Computed values

With r2SCAN, we obtain for NiSn₆Bi [C2/m] an E_f of 0.09 eV per atom.

With vdW-DF2, we obtain for MoCu₂Ru₂Ni₃ [Pmm2] an E_f of 0.12 eV per atom.

Calculations on Mg₄WTe₃O₁₆ [C2] with r2SCAN yield an E_f of -2.06 eV per atom.

Calculations on an atomically thin sheet of Bi₂S₂Se [R3̄m] (number of layers: 1) with MACE-MPA-0+D3(BJ) (machine-learned potential) yield an E_f of -0.40 eV per atom.

Calculations on AgZnPS₃O [P1] with SevenNet-l3i5 (machine-learned potential) yield an E_f of -0.68 eV per atom.

Calculations on NbPdSi [Pnma] with optB86b-vdW (remark: doubtful: it includes the strain energy of another functional's geometry) yield an E_f of -0.68 eV per atom.

Calculations on YZrPSe [R3m] with PBEsol yield an E_f of -1.62 eV per atom.

With PET-OMAD-S (machine-learned potential), we obtain for an atomically thin sheet of 1T-Ta₂CS₂ (number of layers: 1) (remark: doubtful: it includes the strain energy of another functional's geometry) an E_f of -1.02 eV per atom.